{"compound": "Al₂O₃-covered Si(001)", "system": "O atom (bonded to 1 H at 0.99 Å and 2 Al at 1.78 to 1.79 Å; bonded to the added H; 2.1 Å into the amorphous Al2O3 from the interface) at interstitial H (charge +1; 1.5 Å into the amorphous Al2O3 from the interface) in a stack", "method": "HSE06 ΔSCF", "remark": "atoms' shifts narrowly missed their lab check; one small model of the interface", "O 1s XPS peak shift toward higher binding energy from the average position inside the amorphous Al₂O₃ before the defect is introduced [eV]": 2.48}
{"compound": "GaP(110) slab, otherwise clean", "system": "reaction AsH2C(CH3)3(g) + Cl* → AsHC(CH3)3* + HCl(g) (exchange with a surface group; the molecule's H atom bonds to the surface group's Cl atom, and the rest of the molecule stays on the surface) at a surface Ga atom, next to one H-capped P atom, supercell area 1.25 nm²", "method": "r2SCAN+rVV10", "μ_after − μ_before for the surface in this step (per cell, outward component, without any gaseous product) [e Å]": 0.34}
{"compound": "(Sr, Zr) co-substituted perovskite BaTiO₃ (2 Sr on Ba sites and 2 Zr on Ti sites per 8 formula units)", "system": "Cm (No. 8), single SQS cell at zero stress, a ≤ b ≤ c in the pseudocubic setting", "method": "DFT (PBEsol)", "remark": "the same calculation in r2SCAN+rVV10 missed its lab check; the cell is polar, so this may be a frozen ferroelectric's response", "soft-mode frequency (E ∥ a) [cm-1]": 124, "polar soft-mode frequency ω_SM along b [cm-1]": 124, "soft phonon frequency for polarization along c [cm-1]": 132, "relative contribution of the soft mode to the lattice dielectric constant along a": 0.12, "soft-mode fraction of the ionic dielectric constant along b": 0.12, "soft-mode fraction of the ionic dielectric constant along c": 0.15}
{"compound": "zinc-blende ZnTe", "system": "interstitial hydrogen, charge -1, C2v symmetry, local vibrational mode: the 2nd highest of 4", "method": "r2SCAN meta-GGA", "wave number within the harmonic approximation [cm-1]": 1123, "harmonic frequency calculated in the 64-atom host supercell with one k-point [cm-1]": 1059, "harmonic frequency with the defect's H replaced by D [cm-1]": 799}
{"compound": "H-terminated Si(111) with one H per top-layer Si atom", "system": "etch step F2(g) → F (on a further Si) + F (on the site's own Si), with the surface's Si-Si (the named bond) and Si-Si parted, and Si-H formed (the first reaction of F2 near the Si-Si back bond of (*Si)2SiF2; once the site has reacted with 1 HF), surface unit cell of 1.15 nm²", "method": "r2SCAN+rVV10", "zero-point energy correction to the pre-reaction adsorption energy [eV]": 0, "zero-point energy correction to the reaction energy, from separated reactants to product [eV]": 0.07}
{"compound": "CH₃NC* → CH₂NC* + H* on Al/Ru-terminated RuAl(110)", "method": "r2SCAN+rVV10//rev-vdW-DF2", "remark": "not checked against measurements; the slab's lower magnetic state isn't used", "ΔE of reaction with adsorbates at infinite separation [eV]": 0.22}
{"compound": "α-cristobalite SiO₂(101) with 4.9 NH₂ per nm²", "system": "etch step (*O)3Si(NH2) + HF(g) → (*O)2SiF(NH2) + *OH (HF breaking the Si-O back bond, with a neighbouring group of the surface as the proton's relay), 1.63 nm² supercell", "method": "RPBE//r2SCAN+rVV10", "remark": "r2SCAN+rVV10 missed its lab check on barriers; the surface is metastable, as it has a lower form", "E_a (from the adsorbed state) [eV]": 1.56, "energy of the transition state with respect to the infinitely separated reactants [eV]": 1.13, "reverse activation barrier [eV]": 1.00}
{"compound": "fluorinated monoclinic HfO2(-111), with 18.3 F per nm²", "system": "F atom (bonded to Si, and to Hf of the surface) of intact adsorbed SiF4, coverage 0.76 per nm²", "method": "PBEsol ΔSCF on r2SCAN+rVV10 geometries", "remark": "not checked against measurements; the surface is metastable, as it has a lower form", "F 1s core-electron binding energy shift (ΔCEBE) relative to F bound to Si in an isolated SiF₄ molecule [eV]": -0.35}
{"compound": "NbN", "space_group": "P6̄m2, No. 187", "system": "vacancy-assisted iron migration, on the N sublattice, in a pair with one N vacancy", "method": "r2SCAN meta-GGA", "net Bader charge of the Fe atom in the transition state [e]": -1.12, "transition-state iron magnetic moment [μB]": 0, "defect relaxation volume in the saddle-point configuration [Å^3]": 11.4, "shortest Fe–N separation in the transition-state geometry [angstrom]": 2.07, "shortest Fe–Nb separation in the transition-state geometry [angstrom]": 2.21}
{"compound": "bare Pd(100) following chlorine adsorption, 9.9 × 10¹⁴ cm⁻² Cl added", "system": "reaction Cl(g) → Cl(surface), surface unit cell of 1.21 nm²", "method": "r2SCAN+rVV10", "remark": "this method missed its lab check; its electronic state is in doubt; r2SCAN+rVV10's magnetism here may be an artefact", "cumulative average reaction energy up to this coverage, starting from zero [eV]": -2.98}
{"compound": "amorphous Ga-Zn oxide (Ga:Zn = 1:5)", "system": "Zn atom (bonded to 3 O and 1 H; to 4 O without the defect; 1.88 Å from the defect) at an O vacancy holding two H (charge 0; as two H on metals; the missing O was bonded to 1 Ga and 3 Zn; nearest metals Zn at 1.6 Å, Ga at 2.0 Å, Zn at 2.2 Å, Zn at 2.3 Å and Ga at 3.3 Å)", "method": "r2SCAN meta-GGA", "remark": "such values missed their lab check; a learned potential made the glass", "⁶⁷Zn quadrupole coupling C_Q (eQV_zz/h) [MHz]": 26.6, "quadrupolar asymmetry parameter η_Q": 0.59}
{"compound": "In-doped polar orthorhombic ZrO₂ (Pca2₁) with In on 6.25% of cation sites and charge-compensating vacancies on 1.56% of O sites", "system": "ε_xx = ε_yy = -2% referred to the polar phase's (001) plane, this phase's own lowest-energy orientation, one SQS realization, Zr₃₀In₂O₆₃", "method": "HSE06 on r2SCAN+rVV10 geometries", "remark": "not checked against measurements", "offset of the highest occupied level from that of the polar Pca2_1 film, aligned at the anions [eV]": -0.06, "lowest unoccupied level relative to that of the polar Pca21 film, aligned at the anions [eV]": -0.06}
{"compound": "the reaction CH3CH(CH3)NH2* → CH3CH(CH3)NH* + H* on Al/Cu-terminated η2-CuAl(001) (axes b < c < a)", "method": "r2SCAN+rVV10//rev-vdW-DF2", "remark": "not checked against measurements", "ΔE of reaction with adsorbates at infinite separation [eV]": -0.09}
{"compound": "otherwise H-terminated InN(0001)", "system": "reaction Ga(CH3)3(g) + NH2* → NH(Ga(CH3)2)* + CH4(g) (exchange with a surface group; the two bonds swap partners) at a surface In atom, H-covered to 0.75 monolayer, next to an H-covered In, 1.30 nm² periodic surface cell", "method": "r2SCAN+rVV10", "remark": "not checked against measurements; other bonds change too; the surface rearranged as it relaxed", "energy change on going from the separated reactants to the separated products [eV]": -0.78, "energy of reaction from isolated reactants to adsorbed products, before any product desorbs [eV]": -0.91, "product desorption energy [eV]": 0.13}
{"compound": "breakup of the adsorbed titanium complex Ti(cyclo[CCHCHCHCH])Cl₃ into surface-bound TiCl₃ and cyclo[CCHCHCHCH] fragments on Ti₅Si₃(0001) terminated by silicon and titanium", "method": "harmonic transition-state theory on RPBE//rev-vdW-DF2", "remark": "a bond is so stretched that an adsorbate may be little more than its pieces; the program warned about an electronic state", "base-10 logarithm of the forward reaction rate constant in s⁻¹ at 200 °C": 10.0, "base-10 logarithm of the forward reaction rate constant in s⁻¹ at 300 °C": 10.5, "base-10 logarithm of the forward reaction rate constant in s⁻¹ at 400 °C": 10.9}
{"compound": "HfO₂ + 12.5 at.% La (cation basis), orthorhombic Pbca, antipolar, with 3.12% of O sites empty to balance the dopant charge", "system": "ε_xx = ε_yy = -2% referred to the polar phase's (111) plane, this phase's own lowest-energy orientation, one SQS realization, Hf₂₈La₄O₆₂", "method": "DFT (PBEsol)", "remark": "not checked against measurements", "shortest cell edge in the pseudocubic setting [angstrom]": 5.017, "intermediate-length cell edge in the pseudocubic setting [angstrom]": 5.122, "longest cell edge in the pseudocubic setting [angstrom]": 5.237}
{"compound": "gas-phase ion-pair formation e⁻ + SiMe2Ph → SiMe2⁺ + Ph⁻ + e⁻", "method": "CCSD(T)//ωB97X-D3(BJ)", "remark": "not checked against measurements", "E_th (thermochemical, 0 K) [eV]": 9.92}
{"compound": "WC", "space_group": "P6̄m2, No. 187", "system": "WC-type phase, hydrostatic, P = 8 GPa", "experiment": "WC (P-6m2) at ambient pressure: a = 2.903, c = 2.837 Å", "method": "RPBE", "lattice parameter a [angstrom]": 2.912, "c-axis length [angstrom]": 2.841}
{"compound": "(001)-oriented polar orthorhombic Hf₀.₅Zr₀.₅O₂ (space group Pca2_1) between short-circuited (110)-oriented tungsten electrodes", "system": "8 cation planes thick, ordered alloy, bcc W strained to fit the film, abrupt single-domain model, polarization counted from cubic fluorite, with Hf in place of all the outermost cations at its top interface, at the top electrode", "method": "PBEsol with a finer k-mesh on r2SCAN+rVV10 geometries", "remark": "the same calculation in r2SCAN+rVV10 missed its lab check; includes any change in the interface's bonding", "change in electron Schottky barrier height on polarization reversal (P away from minus toward the electrode) [eV]": -0.45}
{"compound": "the gas-phase dissociative ionization e⁻ + GaCp3 → GaCp2⁺ + Cp + 2 e⁻", "method": "B2GP-PLYP-D3(BJ)//ωB97X-D3(BJ)", "remark": "not checked against measurements", "E_th (thermochemical, 0 K) [eV]": 8.43}
{"compound": "initially bare Si0.5Ge0.5(100), with buckled dimers (p(2×2)), after adsorbing 19.6 O per nm²", "system": "removal of one surface atom as Ge(g), 1.23 nm² cell", "method": "rev-vdW-DF2//r2SCAN+rVV10", "remark": "not checked against measurements; a rebuilt layer, which a real surface needn't reach; an upper bound; one random arrangement of the alloy", "lowest removal energy found among the sites, with any ligands supplied by the surface [eV]": 3.94}
{"compound": "the aqueous conversion of [VOF(OH)(H2O)3] (distorted octahedral, doublet) to [VOF(OH)(H2O)2] (trigonal bipyramidal, doublet)", "system": "balanced by liquid water", "method": "ωB97M-V/SMD//B3LYP-D4 with no outer waters", "remark": "not checked against measurements", "standard Gibbs free energy change at 25 °C [kJ mol⁻¹]": -17.0}
{"compound": "rocksalt MgO with 4 Mg replaced by Be in a supercell of 16 formula units", "system": "one quasirandom P1 structure, (001) film strained to match the NbN lattice in plane", "method": "r2SCAN+rVV10", "remark": "not checked against measurements; the rock-salt cell is far from its ideal form", "mean of the two in-plane principal stresses (tension taken as positive) [GPa]": 0.3}
{"compound": "β-Ga₂O₃", "system": "complex formed by magnesium substituting for gallium and germanium substituting for gallium, charge +1, spin 1/2, on the Ga site with 4 O at a mean 1.84 Å and the Ga site with 6 O at a mean 2.00 Å, about C1 symmetry, nucleus: Ga with 4 O at 1.82 to 1.90 Å, 1.9 Å from the atom with the most spin, the lower in isotropic coupling's size of 2 such", "method": "PBEsol on HSE06 geometries", "nuclear quadrupole coupling constant (NQCC) of gallium-69 [MHz]": 26.7, "Voronoi atomic spin population ρ [electrons]": -0.003}